Calculated properties

rhombohedral KHoS2 (0001) covered by cubic CaSe (100), coincidence cell 2 by r2SCAN+rVV10 -> separation work 0.187 J m-2, shortest film–substrate distance 3.33 Å, interface dipole barrier 0.426 eV